Simulation summary

| Compound | Space group | Method | Remark | Energy of formation [eV/atom] | experimental value |
|---|---|---|---|---|---|
| Au2 Cl6 Cs1 Li1 | I-4m2, #119 | PBEsol+D3(BJ) | - | -0.96 | - |
| orthorhombic ZnSiN2 | Pna21 | DFT-PBE | - | -0.78 | - |
| AgPt | P-6m2 | BLYP | - | -0.06 | - |
| Re1 Se4 Sn1 | P-3m1, #164 | DFT-PBE | doubtful: it includes the strain energy of another functional's geometry | 0.02 | - |
| C3 Ge4 Si4 Sn3 | R3m, #160 | DFT-r2SCAN | doubtful: it includes the strain energy of another functional's geometry | 0.43 | - |
| zinc sulfide | P3m1, #156 | PET-MAD-S 1.6+D3(BJ) (machine-learned potential) | - | -0.71 | ZnS (phase not stated): formation enthalpy = -205.3 kJ/mol (298 K) |
| S1 Se1 Zr1 | P21/m, #11 | DFT (LDA) | doubtful: it includes the strain energy of another functional's geometry | -1.60 | - |
| ordered Hf0.5Ti0.5Ge | P21/m, #11 | DFT-PBE | - | -0.60 | - |
| Al2 C2 La3 Ti3 | P4mm, #99 | PET-OMat-S (machine-learned potential) | - | -0.19 | - |
| Cd1 O2 Sn1 | P4mm, #99 | rev-vdW-DF2 | - | -1.12 | - |
| Hf2 Mg1 O6 Zn1 | R3, #146 | DFT (LDA) | - | -3.28 | - |
| S2 Se6 Ti1 W3 | Pm, #6 | PBE+D3(BJ) | - | -0.72 | - |
| Be4 Cd1 S1 Se4 | Imm2, #44 | PET-MAD-S 1.6 (machine-learned potential) | - | -0.92 | - |
| ordered Cd0.875Zn0.125Se | P3m1, #156 | DFT-r2SCAN | - | -0.75 | - |
| Cd6 S2 Se1 Te3 | Cm, #8 | DFT-PBEsol | - | -0.44 | - |
| C2 In4 Se1 Te1 | R3m, #160 | r2SCAN+D3(BJ) | - | 0.29 | - |
| Ba1 O9 Sn3 Sr2 | P4/mmm, #123 | DFT-PBE | - | -2.17 | - |
| Gd5 In4 Pd2 | Pbam, #55 | PBE+U | - | -0.66 | - |
| chalcopyrite cadmium tin arsenide | - | DFT-PBEsol | - | -0.09 | formation enthalpy = -60.7 kJ/mol |
| W2Mo3 | Fmmm | PET-OMAD-S (machine-learned potential) | - | 0.00 | - |
| ordered Ta0.5Nb0.5N | P-6m2, #187 | DFT-PBEsol | - | -1.29 | - |
| phenacite-type germanium nitride | - | r2SCAN+rVV10 | - | -0.23 | Ge3N4 (phase not stated): formation enthalpy = -15.1 kcal/mol, or -0.0935 eV/atom (298 K) |
| F1 Hg2 N1 | R3m, #160 | PET-MAD-S 1.6 (machine-learned potential) | - | 0.11 | - |
| Co1 Fe2 Pd1 | Cmcm, #63 | DFT (LDA) | doubtful: it includes the strain energy of another functional's geometry | 0.10 | - |